Compound; Case; Functional; Remark; Base-10 logarithm of the uptake rate on Cu(111) relative to SiO2 at 150 °C; Base-10 logarithm of the uptake rate on Cu(111) relative to SiO2 at 250 °C; Base-10 logarithm of the uptake rate on Cu(111) relative to SiO2 at 350 °C
bare Cu(111) as against amorphous SiO2 with 4.1 × 10¹⁴ OH/cm²; "initial uptake of (cyclopentadienyl)tris(dimethylamido)hafnium after the inhibitor pyrrole (100 Pa; a layer with a one-molecule gap in each cell wherever it stays), precursor at 10 Pa"; transition-state theory on rev-vdW-DF2//r²SCAN+rVV10 (no better than guessing on published processes); "this method missed its lab check on sticking probabilities; first steps on ideal surfaces, not a film's selectivity; one patch of a glass that a learned potential made; the slab has a lower form; this approach missed its lab check on selectivity; uptake on Cu(111) is rough; uptake on SiO2 is rough"; -1.6; -2.5; -3.1